[hybrid DFT (HSE06)] Zr5Ru (P4/mmm), (110) surface, 9.2 Å film: mean density of states in a window of roughly ±0.2 eV centred on EF = 0.812 states/eV per atom
[DFT-PBEsol] LiNbO2 (P63/mmc), Al substituting for Li, 1 in 8: energy of substitution = 3.66 eV
[DFT-PBEsol] Ni6In2SnSb (No. 187), (11-20) face, 8.3 Å thick: mean density of states in a window of roughly ±0.2 eV centred on EF = 0.678 states/eV per atom
[r2SCAN+rVV10] Ba3GaO5 (I4/mcm): mean density of states in a window of roughly ±0.4 eV centred on EF = 1.017 states/eV per atom